Simulation summary

Formula	Space group	System	Functional	Remark	Substitution energy [eV]
GeSiN2O	Pmm2	point defect S_N (next to 1 Ge and 2 Si), 1 of 16 replaced	r2SCAN	-	2.45
CaAuBi	Cmc21	Pb substituting for Au, 1 in 8	PET-OMat-S (machine-learned potential)	-	1.55
CoRu3Sc2	R-3m	point defect Au_Co, 1 of 4 replaced	r2SCAN	-	0.08
Zr5HfN5	P-1	point defect Mo_Zr (site 3 of 3), 1 of 15 replaced	r2SCAN+SOC	doubtful: it includes the strain energy of another functional's geometry	2.63
Ni6Ti5Mg	C2/m	point defect Nb_Ti (site 2 of 3), 1 of 10 replaced	HSE06	-	0.70
SrIn2O4	Fd-3m	H substituting for O, 1 in 16	HSE06	doubtful: it includes the strain energy of another functional's geometry	4.83
UOs2Si2	Fmmm	Sb substituting for Si, 1 in 16	r2SCAN	-	2.03
Co2MoSi3	R3m	Ge substituting for Si (site 1 of 3), 1 in 12	PET-MAD-S 1.6 (machine-learned potential)	-	0.55
Zn7Ru9Sb8	Fm-3m	point defect As_Sb (4-fold site), 1 of 8 replaced	PBEsol	-	0.04
T′-La2CuO4	I4/mmm	Sc substituting for Cu, 1 in 5	r2SCAN+D3(BJ)-ATM	-	-5.64
AlB2-type scandium diboride	-	point defect Sr_Sc, 1 of 8 replaced	HSE06	-	5.12
SnPd4Ca2Ge3	P-4m2	point defect Si_Ge (4-fold site), 1 of 12 replaced	HSE06	-	0.10
Ga3PAsSb	Pmn21	point defect Sn_Ga (next to 1 As, 2 P and 1 Sb), 1 of 12 replaced	HSE06	doubtful: it includes the strain energy of another functional's geometry	1.63
AlCa3O	Pm-3m	point defect Zn_Ca, 1 of 24 replaced	r2SCAN	doubtful	1.91
AlIn3N3P	P3m1	point defect O_N (next to 1 Al), 1 of 12 replaced	LDA	doubtful: it includes the strain energy of another functional's geometry	-1.83
In2Al2BAs5	R3m	Hf substituting for In (site 2 of 2), 1 in 8	PBEsol	doubtful	0.17
NiSi2 (nickel disilicide)	Fm-3m	point defect Ir_Si, 1 of 16 replaced	r2SCAN	-	0.11
FeSi-type AlPd	-	point defect Zn_Al, 1 of 16 replaced	HSE06	doubtful: it includes the strain energy of another functional's geometry	1.05
Ga2SeTe2	Cc	Cl substituting for Se, 1 in 6	TM	doubtful: it includes the strain energy of another functional's geometry	0.19
Cu3AsS4	Pmn21	point defect N_S (site 2 of 3), 1 of 16 replaced	r2SCAN+SOC	doubtful: it includes the strain energy of another functional's geometry	1.90
PdPt2LaSi2	C2/m	point defect Ir_Pt, 1 of 8 replaced	PBEsol	-	0.15
Nb2CN	Cmc21	As substituting for N, 1 in 8	r2SCAN+SOC	doubtful: it includes the strain energy of another functional's geometry	3.87
Ga5AlAs5Sb	Cm	S substituting for Sb, 1 in 4	LDA	doubtful: it includes the strain energy of another functional's geometry	-0.89
MgY4Ga3	P4/mmm	Cd substituting for Mg, 1 in 4	PET-OMAD-S (machine-learned potential)	-	-0.53
LaMnGe	P4/nmm	Ga substituting for Ge, 1 in 8	PBEsol	doubtful: it relaxed to a cell whose proportions differ from the given one's by over 8%	0.72
GaPd4La	Cmmm	point defect In_Ga, 1 of 6 replaced	r2SCAN+SOC	doubtful: it includes the strain energy of another functional's geometry	0.45
SrCaGe	P4/nmm	In substituting for Ca, 1 in 8	rSCAN	doubtful: it includes the strain energy of another functional's geometry	0.55
Mo3S4	R-3	C substituting for S (4-fold site), 1 in 16	PBEsol	-	3.27
Co4FeTi	F-43m	point defect Au_Co, 1 of 16 replaced	MACE-MPA-0 (machine-learned potential)	-	1.02
ZnO (zinc oxide)	P3m1	point defect Al_Zn (site 6 of 6), 1 of 18 replaced	r2SCAN+SOC	-	-2.74
Zr2Sn2S3Se5	P3m1	As substituting for Se (site 2 of 5), 1 in 20	BEEF-vdW	-	2.02
Al3PAsSb	P3m1	point defect Ge_Sb, 1 in every 4, with +2.4% equibiaxial strain parallel to (0001) in the ordered crystal's frame	PBEsol+D3(BJ)	doubtful: it includes the strain energy of another functional's geometry	0.81